Computed values

## reaction Ti(N(CH3)2)2(NH)Cl2* → Ti(N(CH3)2)2Cl2* + NH* on N/Ti-terminated TiN(100)
rev-vdW-DF2 results
Ti-N distance in the transition state (breaking bond): 3.66 Å
magnitude of the transition state's imaginary frequency (rigid slab): 119 cm-1
net Bader charge on the adsorbate in the transition state: -1.48 e
zero-point correction to the forward barrier: -0.04 eV

## the reaction Ti(N(CH3)2)Cl* → TiCl* + N(CH3)2* on Si-terminated C54-TiSi2(111)
rev-vdW-DF2 results
Ti-N distance in the transition state (breaking bond): 2.97 Å
magnitude of the transition state's imaginary frequency (rigid slab): 42 cm-1
net Bader charge on the adsorbate in the transition state: 0.01 e
zero-point correction to the forward barrier: -0.01 eV

## reaction Ti(N(CH3)2)4* → Ti(N(CH3)2)3* + N(CH3)2* on Al-terminated γ-TiAl(110)
rev-vdW-DF2 results
Ti-N distance in the transition state (breaking bond): 2.98 Å
magnitude of the transition state's imaginary frequency (rigid slab): 25 cm-1
net Bader charge on the adsorbate in the transition state: -0.93 e
zero-point correction to the forward barrier: -0.01 eV